## B on Si's site near the interface of pseudomorphic Si0.75Ge0.25 on Si(001), 2.0 Å into the Si from interface 1, at a site bonded to 4 Si
HSE06 results
remark: one site in one model
M_tot (spin) for charge state -1: 0.00 Bohr magnetons
B–Si bond length, the shortest bond of the B atom, in charge state -1: 2.076 Å
q_IAO(B), charge state -1: -0.79 e

## O vacancy–Cl complex in the interface region of Al2O3 on the As-terminated (001) surface of In0.5Ga0.5As, 1.0 Å inside the amorphous Al2O3 layer from interface 1, the top As-terminated (001) In0.5Ga0.5As face
HSE06 results
remark: one site in one model
M_tot (spin) for charge state +1: 0.00 Bohr magnetons
Cl–Al bond length, the shortest bond of the Cl atom, in charge state +1: 2.234 Å
q_IAO(Cl), charge state +1: -0.12 e

## Si dangling bond (backed by three Si) with N in place of the Si near the interface of SiO2 on Si0.75Ge0.25(001) strained to Si, distance from interface 2 into the Si0.75Ge0.25: 0.8 Å
HSE06 results
remark: one site in one model
M_tot (spin) for charge state -1: 1 Bohr magnetons
N–Si bond length, the shortest bond of the N atom, in charge state -1: 1.838 Å
q_IAO(N), charge state -1: -0.99 e
max. Hirshfeld spin per atom (Si, q = -1): 0.15 Bohr magnetons

## an N dangling bond (backed by two Ga and one Al) with added H near the interface of Si3N4 on the polar faces of Al0.25Ga0.75N, 1.1 Å into the Al0.25Ga0.75N from interface 2, the N face, (000-1), of Al0.25Ga0.75N against Si3N4
HSE06 results
remark: one site in one model
M_tot (spin) for charge state 0: 0.00 Bohr magnetons

## S_O near the amorphous Al2O3/MoS2 monolayer heterointerface, d = 6.6 Å from interface 1 into a-Al2O3, local coordination 3 × Al
HSE06+D3(BJ) results
remark: one site in one model
M_tot (spin) for charge state 0: 0.00 Bohr magnetons
S–Al bond length, the shortest bond of the S atom, in charge state 0: 2.177 Å
q_IAO(S), charge state 0: -0.35 e

## Sn on Ga's site with added H near the interface of amorphous HfO2 on amorphous InGa3Zn2O8, 1.2 Å into the amorphous InGa3Zn2O8 from interface 1
HSE06 results
remark: one site in one model
M_tot (spin) for charge state +2: 0.00 Bohr magnetons

## V_Ga near the interface of pseudomorphic Al0.25Ga0.75N on GaN(0001), Ga-polar (0001) GaN/Al0.25Ga0.75N interface 1, 4.2 Å into the Al0.25Ga0.75N, site with 4 N bonds
HSE06 results
remark: one site in one model; a broken-symmetry spin state
M_tot (spin) for charge state +1: 0.00 Bohr magnetons
shortest distance between N atoms on opposite sides of the vacancy, charge state +1: 3.58 Å
max. Hirshfeld spin per atom (N, q = +1): 0.75 Bohr magnetons

## N vacancy close to the Si(111)/Si3N4 interface, d = 3.2 Å from interface 1 into a-Si3N4, local coordination 3 × Si
HSE06 results
remark: one site in one model
M_tot (spin) for charge state -1: 0.00 Bohr magnetons
shortest distance between Si atoms on opposite sides of the vacancy, charge state -1: 2.42 Å

## interstitial H near the interface of amorphous Al2O3 on monolayer WSe2, 3.3 Å into the amorphous Al2O3 from interface 2, bonded to 1 O at charge +1, bonded to 2 Al at charge -1
HSE06+D3(BJ) results
remark: one site in one model
M_tot (spin) for charge state -1: 0.00 Bohr magnetons
H–Al bond length, the shortest bond of the H atom, in charge state -1: 1.797 Å
q_IAO(H), charge state -1: -0.26 e

## V_O–N complex near the a-Al2O3/a-In3GaZn2O8 interface, at a depth of 2.6 Å in amorphous In3GaZn2O8 from interface 1
HSE06 results
remark: one site in one model; the defect moves or rebonds away from this site
M_tot (spin) for charge state +5: 0.00 Bohr magnetons
N–O bond length, the shortest bond of the N atom, in charge state +5: 1.228 Å
q_IAO(N), charge state +5: 0.36 e

## O-vacancy defect with 2 added H near the interface of amorphous HfO2 on amorphous SiO2, model 2, at a depth of 0.3 Å in amorphous HfO2 from interface 1
HSE06 results
remark: one site in one model
M_tot (spin) for charge state 0: 0.00 Bohr magnetons

## Si vacancy (V_Si) near the SiO2/4H-SiC(11-20) interface, 0.7 Å from interface 1 inside the 4H-SiC, coordinated by 3 C and 1 O
HSE06 results
remark: one site in one model; the defect moves or rebonds away from this site
M_tot (spin) for charge state +2: 0.00 Bohr magnetons
shortest distance between C atoms on opposite sides of the vacancy, charge state +2: 1.47 Å